First-principles data

With HSE06 on r2SCAN+rVV10 geometries, we obtain for a free-standing (100) film of 6 cation layers cut from cubic (fluorite, Fm-3m) CeO2 (with 1 HCl taken up on each face per 29 Å² cell) (remark: this method missed its lab check; sensitive to the arrangement of H; the k-mesh can miss a band edge) a depth of the bulk valence band maximum below the average of the two surface vacuum levels of 8.96 eV. With one-shot HSE06 on r2SCAN+rVV10 orbitals and geometries, we obtain for a free-standing (001) film of 6 cation layers cut from α-PbO2-type (Pbcn) TiO2 (indexed on a 4.5 × 5.5 × 4.9 Å cell, 2×1 cell, with 5 H2O taken up on each face per 50 Å² cell) (remark: not checked against measurements; some molecules are loosely bound and turn easily; sensitive to the arrangement of H; the k-mesh can miss a band edge) a mean IE of the two faces of 7.41 eV.